Crystal; Symmetry; Theory; Remark; Mixing enthalpy with respect to Pmn21 W3MoN4 and Pmn21 Hf3MoN4 [meV per atom]
Hf3W3Mo2N8; Pm; rVV10; doubtful: it includes the strain energy of another functional's geometry; -125.1